Computed values

[r2SCAN ΔSCF on r2SCAN+rVV10 geometries] bare Al(111), surface Al atom (bonded to 5 Al, and to O and C of the adsorbate; 0.4 Å above the adsorbate-free surface's top heavy atom) beside reacted Mo(CO)6 (split into C6MoO5 (on Al) and O (on Al)), coverage 0.91 per nm² (remark: its lab check passed, but had no case like this; other products may be lower): Al 2p3/2 BE (vs. EF, one-point calibration to experiment) = 72.87 eV, EB(Al 2p3/2) − EB(substrate Al 2p3/2) = 0.22 eV, initial-state contribution to the Al 2p3/2 core-level shift relative to the substrate peak = -0.14 eV, final-state relaxation term in BE(Al 2p3/2) − BE(substrate Al 2p3/2) = 0.36 eV